First-principles data

According to r2SCAN+rVV10//rev-vdW-DF2, *Ru(CH2CHCHCH2)(CO)3 → *Ru(CO)3 + *CH2CHCHCH2 on Ru(0001) (CH2CHCHCH2 precoverage 1.9 nm⁻²) (1.59 nm² surface supercell) (remark: the same calculation in rev-vdW-DF2 missed its lab check on clean surfaces' barriers) has a transition-state level on the energy profile, with the gas-phase reactant as zero of -3.56 eV and an ETS(covered) − ETS(clean), both relative to the gas phase of 0.94 eV. At the optB88-vdW//rev-vdW-DF2 level, the reaction MoO2Br2* → MoO2Br* + Br* on Si-terminated tetragonal MoSi2(112) precovered with 6.5 CH3 per nm² (1.24 nm² surface supercell) (remark: the same calculation in rev-vdW-DF2 missed its lab check on clean surfaces' barriers; the layer has a lower arrangement that the search missed; the saddle has no imaginary mode on a rigid slab; the surface itself rearranges; the layer rearranges into a higher form than its reference, and a lower one may exist; may include a further rebuilding of the surface) shows a transition-state level on the energy profile, with the gas-phase reactant as zero of -1.29 eV and an ETS(covered) − ETS(clean), both relative to the gas phase of 1.66 eV. According to RPBE//rev-vdW-DF2, the reaction Rh(hfac)(CO)2* → Rh(hfac)(CO)* + CO* on Rh(211) precovered with 1.1 hfac per nm² (1.78 nm² cell, hfac: hexafluoroacetylacetonate) has a transition-state level on the energy profile, with the gas-phase reactant as zero of 0.76 eV. At the RPBE//rev-vdW-DF2 level, the reaction TiCpCl3* → TiCpCl2* + Cl* on Al-terminated γ-TiAl(110) precovered with 5.8 C2H5 per nm² (1.37 nm² surface supercell) (remark: the surface itself rearranges; the layer rearranges into a higher form than its reference, and a lower one may exist; may include a further rebuilding of the surface; a lower path, on which other bonds change too, may exist) shows a transition-state level on the energy profile, with the gas-phase reactant as zero of 2.45 eV. According to RPBE//rev-vdW-DF2, the reaction Co(Me-amd)2* → Co(CH3NC(CH2)NCH3)(Me-amd)* + H* on Si-terminated CoSi2(111) precovered with 2.7 N(CH3)2 per nm² (1.49 nm² cell, Me-amd: N,N'-dimethylacetamidinate) has a transition-state level on the energy profile, with the gas-phase reactant as zero of 1.56 eV and an ETS(covered) − ETS(clean), both relative to the gas phase of 2.29 eV. At the RPBE//rev-vdW-DF2 level, Si3H8* → SiH3SiH2SiH2* + H* over Si-terminated NiSi2(111) in the presence of 7.8 CO per nm² (1.15 nm² surface supercell) (remark: the layer has a lower arrangement that the search missed; the surface itself rearranges; counts from the reactant's rearranged layer; the top may be too high, as its layer is in a higher form than the reactant's; the layer is metastable; any barrier to entering the layer is left out) shows a transition-state level on the energy profile, with the gas-phase reactant as zero of 1.64 eV. According to r2SCAN+rVV10//rev-vdW-DF2, the loss of one O atom from adsorbed N2O to the Mo(110) surface, leaving N2* and O*, at a CO precoverage of 10.7 per nm² (1.12 nm² surface supercell) (remark: the same calculation in rev-vdW-DF2 missed its lab check on clean surfaces' barriers; the layer rearranges into a higher form than its reference, and a lower one may exist; any barrier to entering the layer is left out) has a transition-state level on the energy profile, with the gas-phase reactant as zero of -1.43 eV. At the optB88-vdW//rev-vdW-DF2 level, the reaction Ru(EtCp)2* → Ru(EtCp)* + (EtCp)* on Al-terminated RuAl(100) precovered with 13.6 H per nm² (1.61 nm² surface supercell) (remark: the same calculation in rev-vdW-DF2 missed its lab check on clean surfaces' barriers; any barrier to entering the layer is left out; DFT didn't follow the whole path) shows a transition-state level on the energy profile, with the gas-phase reactant as zero of -0.43 eV. At the optB88-vdW//rev-vdW-DF2 level, the reaction CH3CH2OH* → CH3CH2O* + H* on Ir(111) precovered with 1.9 (EtCp) per nm² (1.61 nm² cell) (remark: the same calculation in rev-vdW-DF2 missed its lab check on clean surfaces' barriers; any barrier to entering the layer is left out) shows a transition-state level on the energy profile, with the gas-phase reactant as zero of -0.05 eV. According to r2SCAN+rVV10//rev-vdW-DF2, the elementary step SiH4* → SiH3* + H* on the Si termination of tetragonal WSi2(112) at 18.5 nm⁻² W precoverage (1.24 nm² surface supercell) (remark: the same calculation in rev-vdW-DF2 missed its lab check on clean surfaces' barriers; the surface itself rearranges; the layer rearranges into a higher form than its reference, and a lower one may exist; the layer is metastable; only an estimate, as no saddle converged) has a transition-state level on the energy profile, with the gas-phase reactant as zero of -2.70 eV. At the optB88-vdW//rev-vdW-DF2 level, the decomposition of SiH2I2* to SiHI2* + H* on the Ni/Si termination of NiSi(111) in the presence of preadsorbed nickel (7.8 atoms/nm²) (1.16 nm² surface supercell) (remark: the same calculation in rev-vdW-DF2 missed its lab check on clean surfaces' barriers; the path may rise further; only an estimate, as no saddle converged; further bonds break past the saddle; the top lies below the separated reactants or products) shows a transition-state level on the energy profile, with the gas-phase reactant as zero of -3.68 eV. According to rev-vdW-DF2, the reaction Co(CO)4* → Co(CO)3* + CO* on Co/Si-terminated CoSi(100) precovered with 6.8 Cl per nm² (1.17 nm² cell) (remark: this method missed its lab check on clean surfaces' barriers; the surface itself rearranges; the layer rearranges into a higher form than its reference, and a lower one may exist) has a transition-state level on the energy profile, with the gas-phase reactant as zero of -1.85 eV. At the optB88-vdW//rev-vdW-DF2 level, SiH3Cl(ad) → SiH3(ad) + Cl(ad) on RuSi(110) (CsCl prototype, Ru/Si-terminated) with CO precoverage 6.2 nm⁻² (0.97 nm² surface supercell) (remark: the same calculation in rev-vdW-DF2 missed its lab check on clean surfaces' barriers) shows a transition-state level on the energy profile, with the gas-phase reactant as zero of -0.11 eV and an ETS(covered) − ETS(clean), both relative to the gas phase of 0.56 eV. At the r2SCAN+rVV10//rev-vdW-DF2 level, the step Al(N,N'-dimethylacetamidinate)I2* → AlI2* + N,N'-dimethylacetamidinate* on Al-terminated NiAl(100) (Me-amd: N,N'-dimethylacetamidinate) (remark: the same calculation in rev-vdW-DF2 missed its lab check; the surface itself rearranges; only an estimate, as no saddle converged; further bonds break past the saddle) shows a transition-state level on the energy profile, with the gas-phase reactant as zero of -2.66 eV.